Simulation summary

ordered Hf0.5Ti0.5Zn [No. 225] by DFT (r2SCAN) -> resistivity at 300 K 22.6 μΩ cm
AlCu2BaS4 [No. 121] by DFT-PBEsol (remark: doubtful) -> resistivity at 300 K 131.8 μΩ cm
Al5Nb3 [No. 47] by DFT (r2SCAN) -> resistivity at 300 K 21.8 μΩ cm
InAg2Au2 [No. 12] by DFT (r2SCAN) -> resistivity at 300 K 6.6 μΩ cm
NiCaPN [No. 129] by DFT (r2SCAN) -> resistivity at 300 K 29.8 μΩ cm
Pt3Sc2Ca [No. 123] by DFT (r2SCAN) (remark: doubtful) -> resistivity at 300 K 9.2 μΩ cm
Sc5RuAl4 [P4/mmm] by DFT-PBEsol -> resistivity at 300 K 24.0 μΩ cm
GaBNSb [P3m1], +3.6% biaxial strain in the (0001) plane, other dimensions held by DFT-PBEsol -> resistivity at 300 K 57.0 μΩ cm
Fe2P-type Pd2Ge by DFT-PBEsol -> resistivity at 300 K 16.5 μΩ cm
Al4CuIr5 [No. 123], keeping the Ni5CuAl4 lattice by DFT (r2SCAN) -> resistivity at 300 K 4.0 μΩ cm
RhNb2 [No. 140] by DFT-PBEsol -> resistivity at 300 K 52.7 μΩ cm
Al3Cu2Ru [No. 123] by DFT-PBEsol -> resistivity at 300 K 7.6 μΩ cm
ZnNb4SiC2 [No. 187], keeping the Nb4ZnAlC2 lattice by DFT-PBEsol -> resistivity at 300 K 70.9 μΩ cm
WAl [P4/nmm] by DFT-PBEsol -> resistivity at 300 K 14.9 μΩ cm
SnGaTi4N2 [No. 187], keeping the Zr4GaSnN2 lattice by DFT-PBEsol -> resistivity at 300 K 50.4 μΩ cm
HfZr3CN3 [Pmm2] by DFT-PBEsol -> resistivity at 300 K 13.5 μΩ cm
CuIrNb2 [No. 123] by DFT-PBEsol -> resistivity at 300 K 26.2 μΩ cm
ordered In0.5Al0.5Ag3 [No. 123] by DFT-PBEsol -> resistivity at 300 K 5.8 μΩ cm
SnGa2Ni2 [No. 164] by DFT (r2SCAN) -> resistivity at 300 K 11.3 μΩ cm
Ag [Fm-3m], +2% uniaxial strain along [110], other dimensions held by DFT (r2SCAN) -> resistivity at 300 K 2.0 μΩ cm [measured: unstrained Ag (Fm-3m): resistivity = 1.63 μΩ cm (293 K)]
Al3Ni2IrY3 [No. 189], keeping the Y3IrPd2Al3 lattice by DFT (r2SCAN) -> resistivity at 300 K 61.7 μΩ cm
ordered TaSi0.5Ge1.5 [No. 8], keeping the Mo2SiGe3 lattice by DFT-PBEsol -> resistivity at 300 K 8.4 μΩ cm [measured: unstrained TaSi0.5Ge1.5 (alloy, P6222): resistivity = 46 μΩ cm (298 K)]
Ti2LaBaO5 [No. 123] by DFT (r2SCAN) -> resistivity at 300 K 52.4 μΩ cm
ScNb2Mo [Immm] by DFT-PBEsol -> resistivity at 300 K 39.3 μΩ cm
Zr2NiAl8 [P4/mmm] by DFT (r2SCAN) -> resistivity at 300 K 24.7 μΩ cm
AgAl7 [Fmmm] by DFT-PBEsol -> resistivity at 300 K 6.2 μΩ cm
AlCdPt2 [No. 123], keeping the Pt2CdZn lattice by DFT-PBEsol -> resistivity at 300 K 5.3 μΩ cm
ReW2TaP4 [No. 5] by DFT (r2SCAN) -> resistivity at 300 K 22.0 μΩ cm
ordered Mg0.25Cd0.25Zn0.5 [No. 119] by DFT-PBEsol -> resistivity at 300 K 7.5 μΩ cm
SnPt2Y2 [No. 71] by DFT (r2SCAN) -> resistivity at 300 K 32.9 μΩ cm
ZnMgSi [No. 189] by DFT (r2SCAN) -> resistivity at 300 K 15.5 μΩ cm
L12 CuPd3 by DFT-PBEsol -> resistivity at 300 K 5.2 μΩ cm